Computed values

Q: What does transition-state theory on rev-vdW-DF2//r²SCAN+rVV10 give for the reaction [C4H10O3P]* + Ru(PhEt)(Et-chd) → [C4H10O3P]Ru(PhEt)* + Et-chd (Ru(PhEt)(Et-chd) = (1-ethyl-1,4-cyclohexadiene)(ethylbenzene)ruthenium) at a full inhibitor layer of butylphosphonic acid (bound by BuPO3H2 → PC4H10O3* + ½ H2; 5.6 per nm²) on bare TiN(100) (1.78 nm² cell, gas at 10 Pa) (remark: not checked against measurements; from a constrained structure, not a true saddle; its electronic state is in doubt; the final products' energy is unknown; with estimated vibrations)?
A: The log10 of the net rate per site in s⁻¹, ignoring competing reactions (150 °C) is -105.8, the log10 of the net rate per site in s⁻¹, ignoring competing reactions (250 °C) is -85.8 and the log10 of the net rate per site in s⁻¹, ignoring competing reactions (350 °C) is -72.2.

Q: What does transition-state theory on r²SCAN+rVV10 give for the reaction AlCl3 → AlCl2* + Cl* at a full inhibitor layer of (dimethylamino)trimethylsilane (bound by SiMe3(NMe2) → SiC5H14N* + ½ H2; 1.9 per nm²) on pristine Ru(0001) (at a gas pressure of 10 Pa, in a 1.57 nm² simulation cell) (remark: not checked against measurements; from a constrained structure, not a true saddle; the inhibitors move aside, over an unknown barrier; the top may be a constrained point on the way into the layer; with estimated vibrations)?
A: The log10 of the net rate per site in s⁻¹, ignoring competing reactions (150 °C) is -5.7, the log10 of the net rate per site in s⁻¹, ignoring competing reactions (250 °C) is -2.1 and the log10 of the net rate per site in s⁻¹, ignoring competing reactions (350 °C) is -0.9.

Q: What does transition-state theory on rev-vdW-DF2//r²SCAN+rVV10 give for the reaction ethanedithiol → C2H5S2* + H* (ethanedithiol = 1,2-ethanedithiol) on pristine W(110) (at a gas pressure of 10 Pa, in a 1.13 nm² simulation cell) (remark: this method missed its lab check on sticking probabilities; an upper limit; no saddle was found)?
A: The log10 of the net rate per site in s⁻¹, ignoring competing reactions (150 °C) is 4.4, the log10 of the net rate per site in s⁻¹, ignoring competing reactions (250 °C) is 4.4, the log10 of the net rate per site in s⁻¹, ignoring competing reactions (350 °C) is 4.3 and the log10 of the net rate per site in s⁻¹, ignoring competing reactions (450 °C) is 4.3.

Q: What does transition-state theory on optB88-vdW//r²SCAN+rVV10 give for the reaction Ru(acac)2(CO)2 → Ru(acac)(CO)2* + acac* (Ru(acac)2(CO)2 = bis(acetylacetonato)dicarbonylruthenium) on amorphous Ta2O5 surface with an OH density of 4.7 nm⁻² (at a gas pressure of 10 Pa, in a 1.27 nm² simulation cell) (remark: r2SCAN+rVV10 missed its lab check on sticking probabilities; crowded by its periodic images; from a constrained structure, not a true saddle; one patch of a glass that a learned potential made; the product can fall back, so it assumes a further step that takes 1 s; the slab has a lower form; with estimated vibrations)?
A: The log10 of the net rate per site in s⁻¹, ignoring competing reactions (150 °C) is -15.1, the log10 of the net rate per site in s⁻¹, ignoring competing reactions (250 °C) is -12.3, the log10 of the net rate per site in s⁻¹, ignoring competing reactions (350 °C) is -12.6 and the log10 of the net rate per site in s⁻¹, ignoring competing reactions (450 °C) is -13.2.

Task: estimate the transition-state theory on ωB97M-V//r²SCAN+rVV10 result for the reaction O-H* + CoCp(CO)2 → O-Co(CO)2* + CpH (CoCp(CO)2 = dicarbonyl(cyclopentadienyl)cobalt) on methyl-functionalized amorphous SiO2 (model of SiOCH) with 2.8 Si-CH3/nm² and 1.4 OH/nm² (at a gas pressure of 10 Pa, in a 1.45 nm² simulation cell) (remark: r2SCAN+rVV10 missed its lab check on sticking probabilities; a structure isn't fully relaxed; one patch of a glass that a learned potential made; the slab may have a lower form).
Answer: log10 of the net rate per site in s⁻¹, ignoring competing reactions (150 °C) -14.6, log10 of the net rate per site in s⁻¹, ignoring competing reactions (250 °C) -12.0, log10 of the net rate per site in s⁻¹, ignoring competing reactions (350 °C) -10.2 and log10 of the net rate per site in s⁻¹, ignoring competing reactions (450 °C) -8.9

Q: What does transition-state theory on r²SCAN+rVV10 give for the reaction N-H* + HfI4 → N-HfI3* + HI at a full inhibitor layer of butanal (bound by butanal → C4H8O*; 0.9 per nm²) on non-crystalline Si3N4 with 4.3 surface NH2 and 4.3 surface NH per square nanometer (at a gas pressure of 10 Pa, in a 1.16 nm² simulation cell) (remark: not checked against measurements; its edge-sharing tetrahedra may be unusually reactive; one patch of a glass that a learned potential made; other bonds change too; the slab has a lower form; with estimated vibrations)?
A: The log10 of the net rate per site in s⁻¹, ignoring competing reactions (150 °C) is 4.0, the log10 of the net rate per site in s⁻¹, ignoring competing reactions (250 °C) is 3.9 and the log10 of the net rate per site in s⁻¹, ignoring competing reactions (350 °C) is 3.9.

Task: estimate the transition-state theory on rev-vdW-DF2//r²SCAN+rVV10 result for the reaction O-H* + Mo(PhEt)2 → O-Mo(PhEt)(PhEt·H)* (Mo(PhEt)2 = bis(ethylbenzene)molybdenum) at a full inhibitor layer of acetylacetone (enol) (bound by Hacac + OH* → C5H7O2* + H2O; 3.6 per nm²), less one molecule per cell, on amorphous Al2O3 surface with an OH density of 7.2 nm⁻² (at a gas pressure of 10 Pa, in a 1.11 nm² simulation cell) (remark: not checked against measurements; a lower path may exist; an unconfirmed saddle; crowded by its periodic images; one patch of a glass that a learned potential made; the product can fall back, so it assumes a further step that takes 1 s; the slab has a lower form; with estimated vibrations).
Answer: log10 of the net rate per site in s⁻¹, ignoring competing reactions (150 °C) -36.7, log10 of the net rate per site in s⁻¹, ignoring competing reactions (250 °C) -32.8 and log10 of the net rate per site in s⁻¹, ignoring competing reactions (350 °C) -30.1

Task: estimate the transition-state theory on r²SCAN+rVV10 result for the reaction EtOH → C2H5O* + H* (by C-H scission, with further changes of bonds; EtOH = ethanol) on clean C54-TiSi2(001) (at a gas pressure of 10 Pa, in a 1.57 nm² simulation cell) (remark: this method missed its lab check on sticking probabilities; assumes that the H is carried off; other bonds change too; the slab has a lower form; with estimated vibrations).
Answer: log10 of the net rate per site in s⁻¹, ignoring competing reactions (150 °C) -1.0, log10 of the net rate per site in s⁻¹, ignoring competing reactions (250 °C) 0.8, log10 of the net rate per site in s⁻¹, ignoring competing reactions (350 °C) 0.9 and log10 of the net rate per site in s⁻¹, ignoring competing reactions (450 °C) 0.9

Task: estimate the transition-state theory on HSE06-D3(BJ)//r²SCAN+rVV10 result for the reaction O-[C5H13O2Si]* + Hf(NMe2)4 → O-Hf(NMe2)3* + [C5H13O2Si]NMe2* (Hf(NMe2)4 = tetrakis(dimethylamido)hafnium) at a full inhibitor layer of trimethoxy(propyl)silane (bound by Si(nPr)(OMe)3 + H* → SiC5H13O2* + CH4O; 2.0 per nm²), less one molecule per cell, on amorphous TiO2 with 4.1 OH per nm² (1.46 nm² cell, gas at 10 Pa) (remark: not checked against measurements; an unconfirmed saddle; one patch of a glass that a learned potential made; other bonds change too; the product can fall back, so it assumes a further step that takes 1 s; with estimated vibrations).
Answer: log10 of the net rate per site in s⁻¹, ignoring competing reactions (150 °C) -12.5, log10 of the net rate per site in s⁻¹, ignoring competing reactions (250 °C) -13.0 and log10 of the net rate per site in s⁻¹, ignoring competing reactions (350 °C) -13.9

Q: What does transition-state theory on HSE06-D3(BJ)//r²SCAN+rVV10 give for the reaction MoCl5 → MoCl4* + Cl* at a full inhibitor layer of ethanol (bound by EtOH + OH* → C2H5O* + H2O; 5.9 per nm²) on amorphous HfO2 surface with an OH density of 6.7 nm⁻² (at a gas pressure of 10 Pa, in a 1.19 nm² simulation cell) (remark: not checked against measurements; a product has no bond to the surface, and might desorb; a surface atom is drawn up, over an unknown barrier; from a constrained structure, not a true saddle; its electronic state is in doubt; one patch of a glass that a learned potential made; the product can fall back, so it assumes a further step that takes 1 s; with estimated vibrations)?
A: The log10 of the net rate per site in s⁻¹, ignoring competing reactions (250 °C) is -5.2, the log10 of the net rate per site in s⁻¹, ignoring competing reactions (400 °C) is -4.5 and the log10 of the net rate per site in s⁻¹, ignoring competing reactions (550 °C) is -4.8.

Task: estimate the transition-state theory on r²SCAN+rVV10 result for the reaction RuCp2 → C10H9Ru* + H* (by C-H scission; RuCp2 = bis(cyclopentadienyl)ruthenium) on pristine Mo(110) (at a gas pressure of 10 Pa, in a 1.12 nm² simulation cell) (remark: this method missed its lab check on sticking probabilities; assumes that the H is carried off; crowded by its periodic images; the adsorbed molecule has a nearly broken bond).
Answer: log10 of the net rate per site in s⁻¹, ignoring competing reactions (150 °C) 4.2, log10 of the net rate per site in s⁻¹, ignoring competing reactions (250 °C) 4.2, log10 of the net rate per site in s⁻¹, ignoring competing reactions (350 °C) 4.1 and log10 of the net rate per site in s⁻¹, ignoring competing reactions (450 °C) 4.1

Task: estimate the transition-state theory on optB88-vdW//r²SCAN+rVV10 result for the reaction O-H* + HfCl4 → O-HfCl3* + HCl at a full inhibitor layer of butanal (bound by butanal + H* → C4H9O*; 3.0 per nm²), less one molecule per cell, on hydroxylated m-ZrO2(-111) slab carrying 4.5 bridging OH per nm² (at a gas pressure of 10 Pa, in a 1.33 nm² simulation cell) (remark: not checked against measurements; from a constrained structure, not a true saddle; the true top may be higher; with estimated vibrations).
Answer: log10 of the net rate per site in s⁻¹, ignoring competing reactions (150 °C) 2.1, log10 of the net rate per site in s⁻¹, ignoring competing reactions (250 °C) 4.0 and log10 of the net rate per site in s⁻¹, ignoring competing reactions (350 °C) 4.1

Task: estimate the transition-state theory on optB88-vdW//r²SCAN+rVV10 result for the reaction C2H5O* + H2O → EtOH + OH* at a full inhibitor layer of ethanol (bound by EtOH → C2H5O* + ½ H2; 4.7 per nm²) on bare Cu(111) (1.48 nm² cell, gas at 10 Pa) (remark: r2SCAN+rVV10 missed its lab check on layers' densities and losses; includes a rearrangement of the surface).
Answer: log10 of the net rate per site in s⁻¹, ignoring competing reactions (150 °C) 0.5, log10 of the net rate per site in s⁻¹, ignoring competing reactions (250 °C) 1.5, log10 of the net rate per site in s⁻¹, ignoring competing reactions (350 °C) 2.1 and log10 of the net rate per site in s⁻¹, ignoring competing reactions (450 °C) 2.3

Task: estimate the transition-state theory on HSE06-D3(BJ)//r²SCAN+rVV10 result for the reaction HfI4 → HfI3* + I* on amorphous MoO3 with 4.1 × 10¹⁴ OH/cm² (model of Mo native oxide) (at a gas pressure of 10 Pa, in a 1.46 nm² simulation cell) (remark: r2SCAN+rVV10 missed its lab check on sticking probabilities; a higher saddle may lie on the way; includes a rearrangement of the surface; no saddle was found; one patch of a glass that a learned potential made; the path is probably at a poor site; the product can fall back, so it assumes a further step that takes 1 s).
Answer: log10 of the net rate per site in s⁻¹, ignoring competing reactions (150 °C) -0.5, log10 of the net rate per site in s⁻¹, ignoring competing reactions (250 °C) -1.7, log10 of the net rate per site in s⁻¹, ignoring competing reactions (350 °C) -3.7 and log10 of the net rate per site in s⁻¹, ignoring competing reactions (450 °C) -5.1